DFT results

rhombohedral Nb<sub>2</sub>CN [R-3m] by DFT (PBEsol) => average DOS within approximately ±0.4 eV of the Fermi level 0.328 states/eV per atom
(100) orthorhombic NiPtFe surface [Imm2], 5.4 Å film by EAM (force field) => specific surface energy 2.60 J/m2
cubic IrCo<sub>3</sub>Ti<sub>4</sub>Sb<sub>4</sub> [P-43m] by DFT (PBEsol) => electron effective mass 1.76 mₑ
cubic PbSn<sub>3</sub>F<sub>8</sub> [Pm-3m] by WC => electron effective mass 0.67 mₑ